Computed values

[r²SCAN+rVV10] half-Heusler YbPdBi: fractional change in magnetic moment per fractional change in volume = -0.81, bulk modulus −V(∂P/∂V) = 77.4 GPa
[r²SCAN+rVV10] C26H10F2N4S2 (space group P-1, no. 2): formation enthalpy = 0.1 eV/atom
[r²SCAN+rVV10 shifted to the HSE06 gap] C5H6OS (space group P212121): n_a(589 nm) = 1.80, n_b(589 nm) = 1.72, refractive index along the c axis at 589 nm = 1.89
[r2SCAN] Ni2Au2In (space group Imma, no. 74): calculated band gap = 0.0 eV